1. interstitial O at the asymmetric 53° grain boundary (12 -10 -2 3)/(-4 -6 10 13) in hcp Ru, rank 47 among 161 sites, lowest MLIP energy first, solute density 0.77 nm⁻²: RPBE (remark: not checked against measurements) solute energy relative to that at its most favourable site in bulk Ru (negative values indicate a segregation tendency) -1.20 eV